- gas-phase dissociative ionization e⁻ + GeH3(tBu) → GeH3⁺ + tBu + 2 e⁻: CCSD(T)//ωB97X-D3(BJ) (remark: not checked against measurements) thermochemical threshold energy at 0 K 11.01 eV
- gas-phase dissociative ionization e⁻ + ZnMe2(PMe3) → ZnMe2⁺ + PMe3 + 2 e⁻: B2GP-PLYP-D3(BJ)//ωB97X-D3(BJ) (remark: not checked against measurements) thermochemical threshold energy at 0 K 9.22 eV
- gas-phase dissociative ionization e⁻ + Mo(NtBu)F2 → MoF2 + NtBu⁺ (rearranged) + 2 e⁻: PBE0-D3(BJ)//ωB97X-D3(BJ) (remark: not checked against measurements) thermochemical threshold energy at 0 K 10.69 eV
- gas-phase electron-impact dissociative ionization e + MoClBr3 → MoClBr2⁺ + Br + 2e: CCSD(T)//ωB97X-D3(BJ) (remark: not checked against measurements; some of this molecule's thresholds have a large triples correction) thermochemical threshold energy at 0 K 11.53 eV